Computed values

| Formula | Space group | System | Functional | Result |
|---|---|---|---|---|
| Cd3HgSe2Te2 | P3m1 | - | PBEsol | cell parameter a 4.457 angstrom; c-axis length 14.60 angstrom |
| orthorhombic ZrTaWMoAl12 | Pmm2 | - | LAK | theoretical energy gap 0.0 eV |
| monoclinic Hf2ZrSnO8 | Cm | - | r2SCAN | ΔHf -3.2 eV/atom |
| trigonal SrInAl2As | P3m1 | Sb_As, 1 of 6 replaced | rev-vdW-DF2 | average DOS within approximately ±0.4 eV of the Fermi level 0.372 states/eV per atom |